Formula  Symmetry  Case  Functional  Remark  Result
Ba2ZnSi2O7  C2/c  Rb substituting for Ba, 12.5% Rb  mBEEF  -  net spin moment of the cell 0.999 μB; largest spin moment on one atom 0.113 μB
K4BaU3O12  Im-3m  Pu substituting for U, 1 in 6  TASK  -  net spin moment of the cell 2 μB; largest spin moment on one atom 2.703 μB
ferroelectric LiNbO3  R3c  neutral F interstitial, 40-atom cell  DFT-r2SCAN  -  net spin moment of the cell 1 μB; largest spin moment on one atom 0.457 μB
Nb₃Al₅  No. 123  Fe-for-Al substitution (next to 6 Al and 6 Nb), 1 out of 20  DFT-PBEsol  doubtful  net spin moment of the cell 1.376 μB